Simulation summary

r2SCAN+D3(BJ)-ATM+SOC predicts that the (100) AsNbO5 surface (P4/n) (t_film = 6.6 Å) has an electron affinity of 5.05 eV.

MS1 gives the (100) Ag2KSbSe4 surface (I-42m) (t_film = 17.5 Å) an electron affinity of 4.19 eV.

LDA gives an ultrathin sheet of HfS4Sn an electron affinity of 5.94 eV.

LDA gives Tl substituting for Si in a sheet of ScSiSe3 (1 in 8) an electron affinity of 5.65 eV.

HISS predicts that the (010) Li3Ni2O6Sb surface (C2/m) (t_film = 13.4 Å) has an electron affinity of 1.91 eV.

HISS+SOC gives an ultrathin sheet of HfS2Se4Sn2 (C2/m) (1 ML) an electron affinity of 5.37 eV.

SCAN+rVV10 predicts that a sheet of Sn4TeS7 (P3m1) (2 layers) (remark: doubtful) has an electron affinity of 5.73 eV.

WC gives the (11-20) BaSeSrTe surface (R3m) (t_film = 4.6 Å) an electron affinity of 2.04 eV.

PBEsol+D3(BJ) predicts that the (010) Cd2MgSe3 surface (Imm2) (t_film = 12.8 Å) has an electron affinity of 4.47 eV.

HSE06 gives a (110) film of GaN (about 8 Å thick) an electron affinity of 4.79 eV.

HISS predicts that the (100) AcOPZn surface (P4/nmm) (t_film = 14.3 Å) has an electron affinity of 2.32 eV.

PBEsol gives the (100) surface of Si3Ge2Sn (I-4m2) (4.0 Å film, hydrogen-capped) an electron affinity of 3.29 eV.

LDA gives the (11-20) AgLaSeTe surface (R-3m) (t_film = 11.8 Å) an electron affinity of 3.30 eV.

HSE06 gives the (100) AlNaSe2 surface (I4/mcm) (t_film = 15.1 Å) an electron affinity of 3.45 eV.

r2SCAN gives the (010) Bi2GeSe5Sn surface (Cm) (t_film = 11.6 Å) an electron affinity of 3.68 eV.

v2-sregTM gives the (001) surface of alpha-cristobalite BeF2 (P41212) (6.6 Å film) an electron affinity of 2.53 eV.